Calculated properties

Formula	Symmetry	System	Functional	Remark	Result
CuGa3P2Se2	P-4m2	-	SG4	-	reciprocal of the direction-averaged inverse hole effective mass 0.209 m0; G_VRH 38.09 GPa; Young's modulus E in the Hill approximation 98.26 GPa; c11 137.9 GPa; c12 35.09 GPa
Ruddlesden-Popper Ba2ZrO4	I4/mmm	+2% uniaxial strain along [100]	HSE06+BSE	-	n(589 nm) with excitonic effects 2.172
S6Se2Zr	C2/m	-	rVV10	doubtful	electron effective mass m* 0.26 m0
GeO8SiZr2	I-4m2	+2% biaxial strain in the (110) plane	DFT-HSE06	-	calculated direct band gap 6.536 eV
CuH3Sr	Cmc21	at 2.5 GPa	DFT-r2SCAN	-	lattice constant a 4.882 angstrom; lattice constant b 10.74 angstrom; lattice parameter c 4.474 angstrom; density 4.367 g/cc; average nearest-neighbor distance ⟨d_NN⟩ 1.781 angstrom; minimum first-shell distance around H 1.604 angstrom
HfS4Sn	R3m	-	HSE06+D3(BJ)	-	E_f -0.98 eV per atom
Be2SSe	I-42d	at 16 GPa	PBEsol+D3(BJ)-ATM	-	average high-frequency dielectric constant 6.039; mean long-wavelength refractive index 2.458; optical birefringence (extraordinary minus ordinary) 0.001
pyrochlore Lu2O7Ti2	Fd-3m	at 4.5 GPa	DFT-PBEsol	without LO-TO splitting	top zone-centre optical mode 806 1/cm
Cu2MgSiTe4	I-42m	-	DFT (LDA)	doubtful	electron effective mass m* 0.28 m0
SiTiZr	I4/mmm	-	DFT (LDA)	doubtful: it includes the strain energy of another functional's geometry	energy relative to the P-62m phase 17.22 meV per atom
BaRh2Zn	R-3m	-	DFT-r2SCAN	-	atomic volume 23.5 Å^3/atom
L12 Fe3Ga	Pm-3m	-	r²SCAN+SOC	-	net magnetization 1.82 Bohr magnetons per atom